Simulation summary

At the DFT (r2SCAN) level, tetragonal nickel zinc telluride (Ni5ZnTe) (space group P4/mmm, tetragonal) shows a bare intraband plasma frequency ħω_p of 2.28 eV, a smallest eigenvalue of the unscreened plasma frequency tensor of 2.07 eV, a lowest volume plasmon energy E_p of 17.44 eV, a −ε_1/ε_2 at 633 nm of 0.69, an α_s (opaque sample) of 32 % and a luminous transmittance of a 10 nm thick film of 26 %. At the DFT (r2SCAN) level, Cr5Rh (space group P4/mmm) shows a bare intraband plasma frequency ħω_p of 3.36 eV, a smallest eigenvalue of the unscreened plasma frequency tensor of 2.52 eV, a lowest volume plasmon energy E_p of 9.72 eV, an α_s (opaque sample) of 45 %, a luminous transmittance of a 10 nm thick film of 16 % and a spectral width of the indefinite-permittivity range of 0.00 eV. At the r2SCAN+rVV10 level, tetragonal strontium bismuth antimonide (SrBiSb2) (space group P4/mmm, tetragonal) shows a bare intraband plasma frequency ħω_p of 7.01 eV, a smallest eigenvalue of the unscreened plasma frequency tensor of 6.63 eV, a lowest volume plasmon energy E_p of 13.51 eV, a −ε_1/ε_2 at 633 nm of 1.4, an α_s (opaque sample) of 21 % and a luminous transmittance of a 10 nm thick film of 25 %. According to DFT (r2SCAN), tetragonal barium platinum silver antimonide (Ba2Pt4AgSb3) (space group P-4m2, tetragonal) has a bare intraband plasma frequency ħω_p of 4.05 eV, a smallest eigenvalue of the unscreened plasma frequency tensor of 3.15 eV, a lowest volume plasmon energy E_p of 11.94 eV, an α_s (opaque sample) of 48 %, a luminous transmittance of a 10 nm thick film of 31 % and a spectral width of the indefinite-permittivity range of 0.00 eV. At the DFT (r2SCAN) level, tetragonal Pt2Sn intermetallic (space group I4/mmm, tetragonal) shows a bare intraband plasma frequency ħω_p of 7.58 eV, a smallest eigenvalue of the unscreened plasma frequency tensor of 7.01 eV, a lowest volume plasmon energy E_p of 14.82 eV, a −ε_1/ε_2 at 633 nm of 0.22, an α_s (opaque sample) of 33 % and a luminous transmittance of a 10 nm thick film of 30 %. According to DFT (r2SCAN), monoclinic CaAu11Ga intermetallic (space group C2/m, monoclinic) has a bare intraband plasma frequency ħω_p of 5.29 eV, a smallest eigenvalue of the unscreened plasma frequency tensor of 4.65 eV, a −ε_1/ε_2 at 633 nm of 1.1, an α_s (opaque sample) of 29 %, a luminous transmittance of a 10 nm thick film of 37 % and a spectral width of the indefinite-permittivity range of 0.00 eV. According to DFT (r2SCAN), orthorhombic palladium zinc antimonide (Pd8ZnSb2) (space group Immm, orthorhombic) has a bare intraband plasma frequency ħω_p of 4.39 eV, a smallest eigenvalue of the unscreened plasma frequency tensor of 4.09 eV, a −ε_1/ε_2 at 633 nm of 0.45, an α_s (opaque sample) of 36 %, a luminous transmittance of a 10 nm thick film of 26 % and a spectral width of the indefinite-permittivity range of 0.00 eV. At the DFT (r2SCAN) level, Sc6InBi (space group P4/mmm) shows a bare intraband plasma frequency ħω_p of 2.57 eV, a smallest eigenvalue of the unscreened plasma frequency tensor of 2.44 eV, a lowest volume plasmon energy E_p of 13.57 eV, an α_s (opaque sample) of 50 %, a luminous transmittance of a 10 nm thick film of 35 % and a spectral width of the indefinite-permittivity range of 0.00 eV. According to DFT (r2SCAN), tetragonal Y5Ru4Pd intermetallic (space group P4/mmm, tetragonal) has a bare intraband plasma frequency ħω_p of 5.23 eV, a smallest eigenvalue of the unscreened plasma frequency tensor of 5.02 eV, a lowest volume plasmon energy E_p of 11.48 eV, a −ε_1/ε_2 at 633 nm of 0.29, an α_s (opaque sample) of 41 % and a luminous transmittance of a 10 nm thick film of 38 %. At the DFT (r2SCAN) level, monoclinic nickel gallium silicide (Ni8GaSi2) (space group C2/m, monoclinic) shows a bare intraband plasma frequency ħω_p of 4.54 eV, a smallest eigenvalue of the unscreened plasma frequency tensor of 4.26 eV, a lowest volume plasmon energy E_p of 19.01 eV, a −ε_1/ε_2 at 633 nm of 0.46, an α_s (opaque sample) of 37 % and a luminous transmittance of a 10 nm thick film of 32 %. According to DFT (r2SCAN), monoclinic Th2OsZn intermetallic (space group P21/m, monoclinic) has a bare intraband plasma frequency ħω_p of 3.75 eV, a smallest eigenvalue of the unscreened plasma frequency tensor of 3.54 eV, a lowest volume plasmon energy E_p of 14.00 eV, a −ε_1/ε_2 at 633 nm of 0.17, an α_s (opaque sample) of 37 % and a luminous transmittance of a 10 nm thick film of 22 %. According to DFT (r2SCAN), orthorhombic La2AgIn intermetallic (space group Pmm2, orthorhombic) has a bare intraband plasma frequency ħω_p of 2.71 eV, a smallest eigenvalue of the unscreened plasma frequency tensor of 2.03 eV, a lowest volume plasmon energy E_p of 11.16 eV, a −ε_1/ε_2 at 633 nm of 0.28, an α_s (opaque sample) of 41 % and a luminous transmittance of a 10 nm thick film of 27 %. At the DFT (r2SCAN) level, monoclinic Ca3Pd2Sn4 intermetallic (space group C2/m, monoclinic) shows a bare intraband plasma frequency ħω_p of 3.22 eV, a smallest eigenvalue of the unscreened plasma frequency tensor of 2.26 eV, a lowest volume plasmon energy E_p of 12.25 eV, an α_s (opaque sample) of 46 %, a luminous transmittance of a 10 nm thick film of 30 % and a spectral width of the indefinite-permittivity range of 0.00 eV. At the DFT (r2SCAN) level, Mg2ScNb3N6 (space group C2/m) shows a bare intraband plasma frequency ħω_p of 4.49 eV, a smallest eigenvalue of the unscreened plasma frequency tensor of 3.04 eV, a lowest volume plasmon energy E_p of 2.14 eV, an optical transparency window width ΔE above the plasmon of 0.00 eV, a −ε_1/ε_2 at 633 nm of 0.33 and an α_s (opaque sample) of 51 %. According to DFT (r2SCAN), monoclinic La8Ga2Sn intermetallic (space group C2/m, monoclinic) has a bare intraband plasma frequency ħω_p of 2.12 eV, a smallest eigenvalue of the unscreened plasma frequency tensor of 1.85 eV, a lowest volume plasmon energy E_p of 10.63 eV, a −ε_1/ε_2 at 633 nm of 0.30, an α_s (opaque sample) of 36 % and a luminous transmittance of a 10 nm thick film of 20 %. At the DFT (r2SCAN) level, tetragonal Eu2O2Te (space group I4/mmm, tetragonal) shows a bare intraband plasma frequency ħω_p of 2.08 eV, a smallest eigenvalue of the unscreened plasma frequency tensor of 0.51 eV, a lowest volume plasmon energy E_p of 1.88 eV, an optical transparency window width ΔE above the plasmon of 1.77 eV, an α_s (opaque sample) of 67 % and a luminous transmittance of a 10 nm thick film of 94 %.